Simulation summary

According to rVV10, trigonal TaNbTe4 (tantalum niobium telluride) (P3m1, trigonal) (2:2 superlattice) has a density of states within about 0.4 eV of the Fermi energy of 0.787 states/eV per atom, a shear modulus (VRH average) of 21.64 GPa, a Hill-averaged Young's modulus of 54.69 GPa and a Poisson's ratio (Voigt–Reuss–Hill average) of 0.264.
According to r²SCAN, In4SeS (Amm2) has a ΔHf of -0.4 eV atom⁻¹.
According to SevenNet-l3i5 (machine-learned potential), rhombohedral MgZnC (magnesium zinc carbide) (R-3m, rhombohedral) (2:2 superlattice) has a shear modulus (VRH average) of 77.62 GPa, a Hill-averaged Young's modulus of 192.1 GPa, a Poisson's ratio (Voigt–Reuss–Hill average) of 0.238, a longitudinal acoustic velocity (polycrystalline average) of 6.971 km s⁻¹, a shear sound speed (polycrystalline) of 4.089 km s⁻¹ and a Debye characteristic temperature from elastic data of 587.5 K.
According to PBEsol, tetragonal V2Ru4ZnSi (vanadium ruthenium zinc silicide) (P4/nmm, tetragonal) (2:2 superlattice) has a V/N of 13 Å3/atom.
At the r2SCAN+D3(BJ) level, monoclinic Nb2Se3 (niobium selenide) (P21/m, monoclinic) (remark: doubtful: it includes the strain energy of another functional's geometry) shows a ΔHf of -1.0 eV atom⁻¹.
At the SevenNet-l3i5 (machine-learned potential) level, tetragonal Ag2AlFeS4 (silver aluminum iron sulfide) (I-4, tetragonal) shows a compression modulus of 55 GPa.
According to HSE06, rhombohedral Zr-Mn-Zn-Hg compound ZrMnZn3Hg (R3m, rhombohedral) has a calculated electronic band gap of 0.0 eV.
According to LDA, tetragonal LaPd2SbAs (P4/nmm, tetragonal) (remark: doubtful: it includes the strain energy of another functional's geometry) has a ΔHf of -1.0 eV atom⁻¹.
At the PBEsol level, CrB-type YSi (Cmcm, orthorhombic) shows a V/N of 21 Å3/atom.
According to r²SCAN, triclinic Cs2TeSeS4 (P1, triclinic) has a V/N of 35 Å3/atom.
At the r2SCAN+D3(BJ)-ATM level, tetragonal Pd-Ag-Al compound Pd2AgAl (P4/mmm, tetragonal) shows a V/N of 15 Å3/atom.
At the MACE-MPA-0 (machine-learned potential) level, tetragonal Cr-Rh-Zn compound CrRh3Zn2 (P4/mmm, tetragonal) shows a shear modulus (VRH average) of 58.76 GPa, a Hill-averaged Young's modulus of 157.9 GPa, a single-crystal elastic constant C11 of 204.9 GPa, a single-crystal elastic constant C12 of 151.0 GPa, a single-crystal elastic constant C13 of 152.3 GPa and a single-crystal elastic constant C33 of 193.2 GPa.
According to MEAM (force field), orthorhombic Mn-Fe-Co compound Mn2FeCo (Amm2, orthorhombic) (1:1 superlattice) has a highest zone-center phonon frequency of the computed cell of 277.8 cm⁻¹.
At the SevenNet-0 (machine-learned potential) level, tetragonal Mn-Ir-Co compound MnIr2Co (P4/mmm, tetragonal) shows a V/N of 13 Å3/atom.
At the rev-vdW-DF2 level, monoclinic AgAuP2O4 (Pm, monoclinic) (1:1 superlattice) shows a V/N of 15 Å3/atom.
At the PET-OMAD-S (machine-learned potential) level, orthorhombic Mg-Cd-Al compound MgCd2Al (Cmcm, orthorhombic) shows a compression modulus of 55 GPa.